Within DFT (PBE), C1 Cr2 N1 in R-3m ((0001)-layered antiferromagnetic order) is found to have a density of electronic states g(E) within roughly 0.2 eV on either side of the Fermi level of 0.950 states/eV per atom, a Fermi velocity averaged over the Fermi surface of 1.816 10⁵ m/s, a highest spin magnetic moment among all atomic sites of 1.959 Bohr magnetons and a total energy with respect to the ferromagnetically initialized calculation of -17.39 meV per Cr atom.
Within DFT (PBE), Ge2 N4 Si1 in R3m (-0.75% biaxial strain parallel to (0001)) is found to have an electron band mass of 0.38 m_e.
Within DFT (PBE), O4 Ti1 V1 in I-4m2 (+2.25% biaxial strain parallel to (110)) is found to have a magnetic moment per atom of 0.2 Bohr magnetons per atom.
hexagonal BN (+2% [1-100] uniaxial strain) was studied in DFT-LDA, where its electron band mass equals 0.50 m_e.
Within PET-OMAD-S (machine-learned potential), Nb5C2N3 in Immm (remark: without LO-TO splitting) is found to have a highest Γ-point phonon frequency of 666 1/cm.
Within WC, Co1 Mn1 Pb2 Y2 in P-4m2 (remark: doubtful: it includes the strain energy of another functional's geometry) is found to have a heat of formation of -0.2 eV/atom.
Hf1 S4 Sn1 in R-3m was studied in DFT (PBE), where its heat of formation equals -0.7 eV/atom.
Within DFT-LDA, L11 CuPt (lattice parameters set to NiPt values) (remark: doubtful) is found to have a density of electronic states g(E) within roughly 0.2 eV on either side of the Fermi level of 0.405 states/eV per atom.